{"compound": "K4SeS", "space_group": "P4/mmm, tetragonal", "method": "HSEsol", "remark": "doubtful: it includes the strain energy of another functional's geometry", "E_mix (ref. K2S and K2Se, both Fm-3m) [meV atom⁻¹]": 3.109}